SrAsP2 in Cm
functional: hybrid DFT (HSE06)
remark: doubtful: it includes the strain energy of another functional's geometry
energy of formation: -0.7 eV/atom

ordered K2.5Li0.5Sb0.5As0.5 in R3m
functional: hybrid DFT (HSE06)
energy of formation: -0.5 eV/atom

Cs2InBiI6 in Fm-3m
functional: DFT-LDA
energy of formation: -1.2 eV/atom

WSSe in Pmma, sheet, 1 layer
functional: rVV10
energy of formation: -0.6 eV/atom